Q: What does GGA-PBEsol give for a neutral Te-on-I antisite defect in tetragonal Cs4TeHI (I4mm) (35-atom cell) (remark: doubtful)?
A: The net spin moment of the cell is 0.436 μB and the largest spin moment on one atom is 0.068 μB.

Task: estimate the HISS result for a neutral K vacancy (site 1 of 2) in K2TiNbO6 (P4mm) (30-atom cell).
Answer: net spin moment of the cell 4 μB and largest spin moment on one atom 0.799 μB

Task: estimate the GGA-PBEsol result for a neutral vacant P site in cristobalite-type PNO (I212121) (48-atom cell).
Answer: net spin moment of the cell 1 μB and largest spin moment on one atom 0.158 μB

Q: What does revM11 give for Cl at the O position (2-fold site) in alpha-UO3 (P-3m1) (1 in 27)?
A: The net spin moment of the cell is 1 μB and the largest spin moment on one atom is 1.016 μB.

Q: What does HSE give for a neutral vacant Ga site (site 3 of 5) in triclinic Al3Ga5P5As3 (P1) (32-atom cell) (remark: doubtful)?
A: The net spin moment of the cell is 0.000 μB and the largest spin moment on one atom is 0.000 μB.

Task: estimate the BLYP result for neutral interstitial H in rhombohedral Ga2In2P3As (R3m) (48-atom cell) (remark: doubtful).
Answer: net spin moment of the cell 0.455 μB and largest spin moment on one atom 0.106 μB

Q: What does SCAN give for a neutral In vacancy in InGaAl2N4 (I-42m) (40-atom cell)?
A: The net spin moment of the cell is 3 μB and the largest spin moment on one atom is 0.481 μB.

Task: estimate the GGA-PBEsol result for Br at the Te position in orthorhombic TlMgKSiTe4 (I222) (1 in 16).
Answer: net spin moment of the cell 1 μB and largest spin moment on one atom 0.272 μB

Task: estimate the r2SCAN+rVV10 result for Sb at the Te position (site 2 of 2) in triclinic BiTe2Br4 (P-1) (1 in 8).
Answer: net spin moment of the cell 1 μB and largest spin moment on one atom 0.303 μB

Q: What does r²SCAN give for S at the Cl position in monoclinic AuRb4I2Cl (P2/m) (1 in 4)?
A: The net spin moment of the cell is 1 μB and the largest spin moment on one atom is 0.885 μB.

Q: What does GGA-PBEsol give for As at the S position in rhombohedral SrRaS2 (R-3m) (1 in 14)?
A: The net spin moment of the cell is 0.999 μB and the largest spin moment on one atom is 0.308 μB.

Q: What does GGA-PBEsol give for Na at the Sn position in orthorhombic SnCa2O4 (Pbam) (1 in 4)?
A: The net spin moment of the cell is 3 μB and the largest spin moment on one atom is 0.515 μB.

Task: estimate the GGA-PBEsol result for Ta substituting for Bi in rhombohedral BiAlO3 (R3c) (1 in 8) (remark: doubtful: the moment doesn't fit the electron count, so bands are partly filled on this k-mesh).
Answer: net spin moment of the cell 1.776 μB and largest spin moment on one atom 0.934 μB

Q: What does r²SCAN give for a neutral Se-on-Pb antisite defect (site 3 of 7) in triclinic Pb7S4Se3 (P1) (28-atom cell) (remark: doubtful)?
A: The net spin moment of the cell is 0.167 μB and the largest spin moment on one atom is 0.048 μB.

Task: estimate the LDA result for a neutral vacant Zn site in tetragonal ZnMgS2 (I-42d) (32-atom cell) (remark: doubtful: the moment doesn't fit the electron count, so bands are partly filled on this k-mesh).
Answer: net spin moment of the cell 1.203 μB and largest spin moment on one atom 0.263 μB

Task: estimate the GGA-PBEsol result for a neutral vacant As site in orthorhombic Ga3InP3As (Amm2) (32-atom cell) (remark: doubtful: the moment doesn't fit the electron count, so bands are partly filled on this k-mesh).
Answer: net spin moment of the cell 0.575 μB and largest spin moment on one atom 0.052 μB